{"formula": "trigonal Ge₂Sb₂Te₅(0001)/orthorhombic K₂PtS₂(001) interface", "xc": "r²SCAN+rVV10 with HSE06 band edges", "valence offset (film less substrate) [eV]": 0.192, "conduction offset (film less substrate) [eV]": -1.88}
{"formula": "trigonal Sc₆Sn₂O", "sg": "P-3m1", "xc": "r2SCAN", "density [g/cm³]": 4.84, "energy above competing phases [meV/atom]": 6, "cohesive energy [eV/atom]": 4.89, "states at Fermi level [per eV per atom]": 0.56}
{"formula": "Pm-3m FeCo(110) on P63/mmc PtSb(10-10)", "xc": "r²SCAN+rVV10", "work of separation [J/m²]": 2.51, "shortest distance across [Å]": 2.46, "contact potential [eV]": 0.359}
{"formula": "Im-3m Nb(110) on Fddd TiSi2(010), fit 4", "xc": "r²SCAN+rVV10", "work of separation [J/m²]": 4.10, "shortest distance across [Å]": 2.51, "contact potential [eV]": 0.191}
{"formula": "rock-salt InTe(111) deposited on orthorhombic GeSe(100)", "xc": "r²SCAN+rVV10 with HSE06 band edges", "remark": "this method failed a lab check: a barrier's change between two metals on one substrate", "electron barrier [eV]": 0.736, "hole barrier [eV]": 0.596}
{"formula": "orthorhombic DyCu₂Al₅", "sg": "Immm", "xc": "r2SCAN", "mass that the first step takes up as Mg [%]": 2.3}
{"formula": "BiI3 on GeSe", "xc": "r²SCAN+rVV10 with HSE06 band edges", "remark": "this method failed a lab check: barrier for holes", "hole barrier from the lower sheet into the upper [eV]": 1.79}
{"formula": "rock-salt ThP(100)/orthorhombic BaAu₂P₄(011) interface", "xc": "r²SCAN+rVV10", "remark": "this method failed a lab check: work of separation", "work of separation [J/m²]": 1.37}
{"formula": "I4/mmm In(101) on I41md TaP(101), fit 4", "xc": "r²SCAN+rVV10", "work of separation [J/m²]": 1.89, "shortest distance across [Å]": 2.83, "contact potential [eV]": -0.773}
{"formula": "rhombohedral ZnPdF₆(0001)/rhombohedral Ba₃As₂O₈(0001) interface", "xc": "r²SCAN+rVV10 with HSE06 band edges", "valence offset (film less substrate) [eV]": -1.47, "conduction offset (film less substrate) [eV]": -3.84}
{"formula": "monoclinic Co₂Al₉(101)/hexagonal Ti₂AlC(0001) interface", "xc": "r²SCAN+rVV10", "work of separation [J/m²]": 4.07, "shortest distance across [Å]": 2.40, "contact potential [eV]": -0.707}
{"formula": "bcc K(100)/orthorhombic InGaN₂(010) [wurtzite (10-10)] interface", "xc": "r²SCAN+rVV10", "shortest distance across [Å]": 2.69, "interface dipole [eV]": -2.15}